DFT results

Compound	System	Method	Remark	Result
the reaction TiCpCl3* → TiCpCl2* + Cl* on Si/Ti-terminated C54-TiSi2(131) (axes a < b < c)	-	r²SCAN+rVV10//rev-vdW-DF2	this method puts whole depositions too far uphill	reaction energy at infinite separation of the adsorbed species -1.58 eV
the reaction AlI3* → AlI2* + I* on Al-terminated NiAl(100)	-	optB88-vdW//rev-vdW-DF2	this method puts whole depositions too far uphill; an adsorbate has partly split	reaction energy at infinite separation of the adsorbed species -0.29 eV
(101)-oriented alpha-cristobalite SiO2 with a silanol number of 4.9 OH/nm2 (all single silanols)	reaction O-GaMe2* + Me2NNH2 → O-GaMe(NHNMe2)* + CH4 (co-reactant's ligand exchange; following O-H* + GaMe3 → O-GaMe2* + CH4; the grafted Ga is bonded to one O and one OH of the surface), simulation cell of area 1.63 nm²	HSE06-D3(BJ)//r²SCAN+rVV10	not checked against measurements	reaction energy from separated reactants to separated products -0.66 eV; overall reaction energy at the most favourable site found (isolated reactants → isolated products) -0.84 eV; reaction energy from isolated reactants to adsorbed products (before desorption) -0.83 eV; E_des of the gas-phase product 0.17 eV
reaction Ni(acac)2* → Ni(acac)* + acac* on Al-terminated Ni2Al3(10-11)	acac: acetylacetonate	rev-vdW-DF2	this method puts whole depositions too far uphill	reaction energy at infinite separation of the adsorbed species -1.46 eV
pristine rutile SnO2(110)	etch step *SnBr2 + HBr(g) → *SnBr2-Br + H (on 1 O) (HBr splitting its H-Br bond; once the site has reacted with 2 HBr), in-plane cell area of 1.29 nm²	rev-vdW-DF2//r²SCAN+rVV10	not checked against measurements; a surface atom is also pulled from its site; other bonds change too; sensitive to the slab's thickness; the product isn't quite the equation's	reaction energy from separated reactants to product -2.39 eV
the reaction H2O* → OH* + H* on Ir(211) precovered with 1.6 (EtCp) per nm²	1.82 nm² cell	optB88-vdW//rev-vdW-DF2	not checked against measurements	reaction energy at infinite separation of the adsorbed species -0.73 eV
surface reaction of adsorbed Zr(C2H5)I3 with adsorbed H, giving adsorbed ZrI3 and C2H6, on the Al-terminated (110) face of D0₂₃-type ZrAl3	-	optB88-vdW//rev-vdW-DF2	this method puts whole depositions too far uphill	reaction energy at infinite separation of the adsorbed species 0.06 eV
transfer of one oxygen atom from adsorbed RhO(acac) to the Rh(100) surface to leave adsorbed Rh(acac)	acac: acetylacetonate	rev-vdW-DF2	this method puts whole depositions too far uphill	reaction energy at infinite separation of the adsorbed species 0.10 eV
surface step Cu(CH3CH(CH2)CH3)* → Cu* + CH3CH(CH2)CH3* on the Al/Cu-terminated η2-CuAl(001) surface (axes b < c < a)	-	RPBE//rev-vdW-DF2	this method puts whole depositions too far uphill	reaction energy at infinite separation of the adsorbed species 0.03 eV
hydrogenated amorphous silicon carbonitride (SiCN:H) with 21% H (modelled as Si46N32C26H28)	reaction Si-N + H2 → Si-H + H-N of one molecule with one Si-N bond, mean over 3 typical bonds	r²SCAN+rVV10	this method missed its lab check on reaction energies; the glass is a bond-switching model; this glass's gap and easiest reactions may be those of defects; many such bonds gave no path; at some sites the attacked bond doesn't fully break	net reaction energy E_rxn (reference: molecule in vacuum and empty glass matrix, negative values favorable) 1.36 eV
HCO* → CO* + H*, Al/Cu-terminated θ-CuAl2(101)	-	optB88-vdW//rev-vdW-DF2	not checked against measurements; the surface itself rearranges	reaction energy at infinite separation of the adsorbed species 0.37 eV
reaction Co(tmeda)Cl2* + H* → Co(tmeda)Cl* + HCl* on Si-terminated CoSi2(111)	tmeda: tetramethylethylenediamine	rev-vdW-DF2	this method puts whole depositions too far uphill	reaction energy at infinite separation of the adsorbed species 0.50 eV
reaction Co(CH3CH(CH3)NCHCNCH(CH3)CH3)* → Co* + CH3CH(CH3)NCHCNCH(CH3)CH3* on Co/Si-terminated CoSi(100) precovered with 12.8 Si per nm²	A = 1.56 nm²	rev-vdW-DF2	this method puts whole depositions too far uphill; the surface itself rearranges; the layer rearranges into a higher form than its reference, and a lower one may exist	reaction energy at infinite separation of the adsorbed species -0.14 eV
dissociation of adsorbed Al(CH3)3 into adsorbed Al(CH3)2 and CH3 on Al-terminated Al3Ta(110) with 5.7 preadsorbed I atoms per nm²	A = 1.4 nm²	rev-vdW-DF2	this method puts whole depositions too far uphill; the layer rearranges into a higher form than its reference, and a lower one may exist; it may split as it lands; an adsorbed state may be short-lived	reaction energy at infinite separation of the adsorbed species -0.19 eV
hydroxylated α-Al2O3(0001) surface (15.3 bridging OH nm⁻²)	reaction O-SiMe3* + WF6 → O-WF5* + SiMe3F (inhibitor's displacement; following O-H* + SiMe3(NMe2) → O-SiMe3* + HNMe2; the grafted Si is bonded to one O of the surface), surface supercell of 1.37 nm²	r²SCAN+rVV10	not checked against measurements; other bonds change too	reaction energy from separated reactants to separated products -1.06 eV
bare AlAs (001) slab with a c(4×4)β surface reconstruction	reaction Ga(C2H5)3(g) → Ga(C2H5)2* + C2H5* (dissociative adsorption) at the two atoms of one dimer (bare As and bare As), middle dimer in its block, cell area 1.28 nm²	HSE06-D3(BJ)//r²SCAN+rVV10	not checked against measurements; other bonds change too	reaction energy relative to the separated reactants -0.43 eV
otherwise H-covered Si(001)-2×1, with its top layer of Ge	reaction SnH2* → Sn* + H2(g) (elimination from an adsorbed fragment; the group's H leaves with one of its own H atoms) bridging the two atoms of one dimer (Ge and Ge), 2.36 nm² cell	HSE06-D3(BJ)//r²SCAN+rVV10	not checked against measurements	reaction energy ΔE with the products at infinite separation 0.19 eV
Y2O3 (bixbyite), (111) surface, no adsorbates	ligand transfer O* + BBr3 → O-BBr2* + Br*, which hands Br to a top Y atom (originally bonded to 5 O), cell area 1.94 nm²	r²SCAN+rVV10	not checked against measurements; the ligand ends on another atom	product energy relative to the isolated reactants, at the most favourable site found -4.46 eV
clean (2×2)-reconstructed InN(0001) with indium adatoms	reaction B(C2H5)3(g) → B(C2H5)2* + C2H5* (dissociative adsorption; B(C2H5)2 goes to the In adatom and C2H5 to the In rest atom) at an adatom and the nearest rest atom (bare In and bare In), surface supercell of 1.30 nm²	RPBE//r²SCAN+rVV10	not checked against measurements; its electronic state is in doubt	reaction energy relative to the separated reactants 1.26 eV
splitting of surface-bound CH3CH2OH into surface-bound CH3CHOH and H on the molybdenum (110) surface already carrying 2.3 ethylcyclopentadienyl ligands per square nanometer	A = 1.75 nm²	RPBE//rev-vdW-DF2	not checked against measurements	reaction energy at infinite separation of the adsorbed species -0.10 eV
mono-H-terminated Ge(111), one H per top-layer Ge	etch step (*Ge)2GeF2 + F(g) → (*Ge)GeF3 + *Ge• (F• breaking the Ge-Ge back bond; once the site has reacted with 1 HF), cell area 1.25 nm²	rev-vdW-DF2//r²SCAN+rVV10	not checked against measurements	product energy relative to the isolated reactants, at the most favourable site found -3.64 eV
GeSe2 (amorphous)	reaction Ge-Se + HCl → Ge-Cl + H-Se of one molecule with one Ge-Se bond, local geometry of one site selected for a low transition state: Ge–Se 2.5 Å, Ge–Se–Ge 93°, 3 Se nearest neighbours at the attacked Ge, 2 Ge at the leaving Se	r²SCAN+rVV10	this method missed its lab check on reaction energies; a learned potential made the glass	net reaction energy E_rxn (reference: molecule in vacuum and empty glass matrix, negative values favorable) -0.04 eV
the reaction CH3C(CH3)O* + O* → CH3C(CH2)O* + OH* on W(110)	-	RPBE//rev-vdW-DF2	not checked against measurements	reaction energy at infinite separation of the adsorbed species 0.64 eV
reaction Hf(HN(CH3)2)(N(CH3)2)3N* → Hf(N(CH3)2)3N* + HN(CH3)2* on Hf/N-terminated HfN(100)	-	RPBE//rev-vdW-DF2	this method puts whole depositions too far uphill	reaction energy at infinite separation of the adsorbed species -0.88 eV